Simulation summary

Compound  Symmetry  Method  Result
BaMnF4  I4/mcm, tetragonal  r2SCAN+U  electron mass (in the ab plane) 0.64 m_e; electron mass (along c) 0.69 m_e
PtBr2Cl2  Cmmm, orthorhombic  r2SCAN+rVV10  electron mass (along c) 0.45 m_e; electron mass (along b) 0.73 m_e; electron mass (along a) 0.76 m_e